Simulation summary

We ran ωB97X-D3(BJ) on gaseous Te(OiPr)2⁺ (doublet, cation of: diisopropoxotellurium) and found that its min. Te-O distance (centre to ligand) is 1.857 Å, its longest Te(center)–O(ligand) distance is 1.877 Å and its O–Te–O interatomic angle is 97 deg.